Task: estimate the LAK on r²SCAN geometries result for an O atom (neighbours Zn at 1.84 Å (which has 3 O), Zn at 1.97 Å (4 O), In at 2.00 Å (4 O); 3.33 Å from the defect) at an O vacancy (charge +1; the missing O was bonded to 1 In, 1 Ga and 2 Zn; nearest metals In at 1.8 Å, Zn at 2.2 Å, Zn at 2.6 Å, Ga at 3.0 Å and Ga at 3.6 Å) in amorphous 3:1:2 indium-gallium-zinc oxide (remark: not checked against measurements; a learned potential made the glass; this form is never the stable one in HSE06).
Answer: isotropic component of the ¹⁷O hyperfine tensor -23.4 MHz, principal ¹⁷O HFCC (smallest in magnitude) -14.0 MHz, intermediate-magnitude principal component of the oxygen-17 hyperfine interaction -14.3 MHz and largest-magnitude principal value of the ¹⁷O hyperfine tensor -41.9 MHz

Q: What does PBEsol ΔSCF on r²SCAN geometries give for F on O's site next to Mg on Si's site in α-quartz SiO2 (P3221) (charge -1, atom: O with 1 Si at 1.56 Å and 1 Mg at 1.86 Å, 1.9 Å from the defect) (remark: such values missed their lab check)?
A: The change in oxygen 1s binding energy from its perfect-crystal value is -3.19 eV.

Q: What does transition-state theory on rev-vdW-DF2//r²SCAN+rVV10 (no better than guessing on published processes) give for the initial uptake of HfCl4 after the inhibitor N,N-dimethylaniline (100 Pa; a full layer wherever it stays) on bare tungsten(110) versus amorphous SiO2, OH coverage 4.1 nm⁻² (precursor at 10 Pa) (remark: this method missed its lab check on sticking probabilities; first steps on ideal surfaces, not a film's selectivity; one patch of a glass that a learned potential made; the limits are for a further step that takes 1 s or no time; the slab has a lower form; this approach missed its lab check on selectivity; uptake on W(110) may be too low)?
A: The lower limit of log_10[R_uptake(W(110))/R_uptake(SiO2)] at 150 °C is -10.2, the lower limit of log_10[R_uptake(W(110))/R_uptake(SiO2)] at 250 °C is -11.3, the lower limit of log_10[R_uptake(W(110))/R_uptake(SiO2)] at 350 °C is -11.7, the upper bound on log10 of the uptake-rate ratio, W(110) to SiO2, at 150 °C is 0.0, the upper bound on log10 of the uptake-rate ratio, W(110) to SiO2, at 250 °C is 0.3 and the upper bound on log10 of the uptake-rate ratio, W(110) to SiO2, at 350 °C is 0.4.

Q: What does r²SCAN-D4//ωB97X-D3(BJ) give for Ir(O)H⁻ formation by electron attachment to gas-phase Ir(O)H2 with loss of a neutral hydrogen atom (remark: not checked against measurements)?
A: The thermochemical threshold at 0 K is 0.95 eV.

Q: What does transition-state theory on r²SCAN+rVV10 (no better than guessing on published processes) give for the initial uptake of bis(ethylcyclopentadienyl)ruthenium after the inhibitor 2,2,6,6-tetramethyl-3,5-heptanedione (enol) (100 Pa; a layer with a one-molecule gap in each cell wherever it stays) on bare Ru(0001) versus amorphous Si3N4 with 4.3 NH2 and 4.3 NH per nm² (precursor at 10 Pa) (remark: this method missed its lab check on sticking probabilities; first steps on ideal surfaces, not a film's selectivity; one patch of a glass that a learned potential made; the slab has a lower form; this approach missed its lab check on selectivity; uptake on Ru(0001) is rough; uptake on Si3N4 is rough)?
A: The decadic logarithm of the uptake rate ratio r(Ru(0001))/r(Si3N4) at 150 °C is 24.2, the decadic logarithm of the uptake rate ratio r(Ru(0001))/r(Si3N4) at 250 °C is 20.6 and the decadic logarithm of the uptake rate ratio r(Ru(0001))/r(Si3N4) at 350 °C is 17.9.

Task: estimate the r²SCAN+rVV10 result for a shorted capacitor of polar (Pca21) ZrO2 (111) between Mo-ended MoN(0001) electrodes (6 cation planes thick, NiAs-type MoN strained to fit the film, abrupt single-domain model, polarization counted from cubic fluorite) (remark: not checked against measurements; the film became distorted at an interface).
Answer: P⊥ (E = 0, mid-film structure, vs. cubic fluorite) 28.4 μC/cm², electric displacement at the centre of the film 27.7 μC/cm², out-of-plane strain at the film center relative to bulk with the same in-plane lattice parameters 0.1 % and average out-of-plane polar cation–anion displacement in the bulk 0.17 angstrom

Task: estimate the r²SCAN result for the Σ17 (334)[1-10] symmetric tilt grain boundary in bcc Nb (remark: this method missed its lab check).
Answer: grain boundary energy (γgb) 1.122 J m-2 and V_exc per unit area 0.08 angstrom

Q: What does rev-vdW-DF2 give for B2* → 2 B* on Ru(10-15)?
A: The B···B distance in the TS, breaking bond is 1.90 angstrom, the ν_imag of the transition state (magnitude, slab frozen) is 219 cm-1, the total net Bader charge of the adsorbed species in the TS geometry is -0.24 e and the ZPE(TS) − ZPE(reactant state) is -0.06 eV.

Q: What does DD-RSH-CAM give for a boron-on-oxygen substitution (BO) in hexagonal La2O3 (#164) (on the 1a site with 6 La + 6 O neighbours at a mean 2.94 Å) (remark: r2SCAN misplaces the host's 4f levels; the host's gap may be too wide)?
A: The trap level Et − Ev (3-/2-) is 5.42 eV and the trap depth Ec − Et (3-/2-) is 0.86 eV.

Task: estimate the rev-vdW-DF2 result for a single Cu adatom on bare rutile TiO2(110) (unreacted with the surface) (remark: the same calculation in r2SCAN+rVV10 missed its lab check; depends on the slab's thickness).
Answer: adatom adsorption energy vs. free atom, sign chosen so that positive means bound 1.83 eV

Task: estimate the transition-state theory on r²SCAN+rVV10 result for a single Cu adatom on W(110) under 3% of biaxial tension (remark: not checked against measurements).
Answer: hopping rate per path in the easiest direction at 25 °C 780000 s⁻¹, hopping rate per path in the easiest direction at 100 °C 1.3e+07 s⁻¹, hopping rate per path in the easiest direction at 250 °C 3e+08 s⁻¹ and hopping rate per path in the easiest direction at 400 °C 1.7e+09 s⁻¹

Q: What does harmonic transition-state theory on rev-vdW-DF2 give for CH3O* → CH3* + O* on Ir(211) (remark: this method missed its lab check on barriers)?
A: The lg(k_fwd/s⁻¹) at 200 °C is -1.6, the lg(k_fwd/s⁻¹) at 300 °C is 1.0, the lg(k_fwd/s⁻¹) at 400 °C is 2.8 and the log10 of the reverse reaction rate per site in s⁻¹ at unit coverages and 300 °C is -6.1.